Calculated properties

Task: estimate the r²SCAN+rVV10 result for Ti(101̄0) on MgO(100).
Answer: closest atomic contact across the interface 2.09 angstrom and interface dipole potential 2.05 eV

Q: What does r²SCAN+rVV10 give for Ag(111) on SiO₂(101) [P4₁2₁2]?
A: The closest atomic contact across the interface is 2.25 angstrom and the interface dipole potential is -2.87 eV.

Q: What does r²SCAN+rVV10 give for Fe(100) on hexagonal Si₃N₄(101̄0)?
A: The closest atomic contact across the interface is 1.91 angstrom and the interface dipole potential is -2.18 eV.

Q: What does r²SCAN+rVV10 give for C2/m Ni3Sn4(001) on Pm-3m BaZrO3(100)?
A: The closest atomic contact across the interface is 2.06 angstrom and the interface dipole potential is 1.46 eV.

Q: What does r²SCAN+rVV10 give for Co₂Si(001) on AlN(112̄0)?
A: The closest atomic contact across the interface is 1.82 angstrom and the interface dipole potential is 0.690 eV.

Task: estimate the r²SCAN+rVV10 result for In(001) on BaSe(100).
Answer: closest atomic contact across the interface 3.03 angstrom and interface dipole potential 1.30 eV

Task: estimate the r²SCAN+rVV10 result for LaS(100) on TaN(112̄0) [P6̄2m].
Answer: closest atomic contact across the interface 2.53 angstrom

Task: estimate the r²SCAN+rVV10 result for Mo(110) on MgCl₂(0001).
Answer: closest atomic contact across the interface 3.29 angstrom and interface dipole potential 1.01 eV

Q: What does r²SCAN+rVV10 give for TiSi₂(001) [Cmcm] on PdS(110)?
A: The closest atomic contact across the interface is 2.14 angstrom and the interface dipole potential is -1.37 eV.

Task: estimate the r²SCAN+rVV10 result for Fd-3m HfMo2(110) on Fm-3m MgO(100).
Answer: closest atomic contact across the interface 2.20 angstrom and interface dipole potential 2.51 eV

Task: estimate the r²SCAN+rVV10 result for TiAl₃(101) on monoclinic ZrO₂(111̄).
Answer: closest atomic contact across the interface 1.82 angstrom and interface dipole potential 0.652 eV

Q: What does r²SCAN+rVV10 give for Ag(111) on Gd₂Sn₂O₇(110)?
A: The closest atomic contact across the interface is 2.28 angstrom and the interface dipole potential is 0.292 eV.

Q: What does r²SCAN+rVV10 give for Bi(0001) on MoO₃(100)?
A: The closest atomic contact across the interface is 2.93 angstrom and the interface dipole potential is -2.59 eV.

Task: estimate the r²SCAN+rVV10 result for hexagonal Co(101̄0) on Mg₂SiO₄(100).
Answer: closest atomic contact across the interface 2.02 angstrom and interface dipole potential 2.08 eV

Q: What does r²SCAN+rVV10 give for R-3m Bi3Se4(0001) on R-3c Al2O3(0001)?
A: The closest atomic contact across the interface is 2.59 angstrom and the interface dipole potential is -1.21 eV.

Q: What does r²SCAN+rVV10 give for TiN(100) on HfSiO₄(110)?
A: The closest atomic contact across the interface is 2.15 angstrom and the interface dipole potential is -1.07 eV.

Q: What does r²SCAN+rVV10 give for C2/m NbAs2(10-1) on Fd-3m C(111), fit 3?
A: The closest atomic contact across the interface is 1.98 angstrom.

Q: What does r²SCAN+rVV10 give for trigonal GeO₂(101̄0) on WS₂(0001)?
A: The closest atomic contact across the interface is 2.58 angstrom.

Q: What does r²SCAN+rVV10 give for Pt₂B(0001) on ZnSiN₂(120)?
A: The closest atomic contact across the interface is 2.06 angstrom and the interface dipole potential is 0.360 eV.

Q: What does r²SCAN+rVV10 give for Ru(101̄0) on Sr₂TiO₄(001)?
A: The closest atomic contact across the interface is 2.12 angstrom and the interface dipole potential is 3.10 eV.

Q: What does r²SCAN+rVV10 give for ScPt₃(100) on CsGeI₃(112̄0), fit 2?
A: The closest atomic contact across the interface is 2.37 angstrom and the interface dipole potential is -0.312 eV.

Task: estimate the r²SCAN+rVV10 result for In(101) on CsPbCl₃(100).
Answer: closest atomic contact across the interface 2.86 angstrom and interface dipole potential 0.0331 eV

Q: What does r²SCAN+rVV10 give for FeRh(110) on ZnTe(110)?
A: The closest atomic contact across the interface is 2.53 angstrom and the interface dipole potential is 0.471 eV.

Task: estimate the r²SCAN+rVV10 result for tetragonal YSi₂(001) on CaO(100).
Answer: closest atomic contact across the interface 1.78 angstrom and interface dipole potential 3.53 eV